Simulation summary

crystal & space group & method & remark & energy of mixing from Ga2Al4N3P3 and In2Al4N3P3 in the Cm structure [meV/atom] \\
\hline
InGaAl4N3P3 & Cm & PBE0 & doubtful: it includes the strain energy of another functional's geometry & -2.443 \\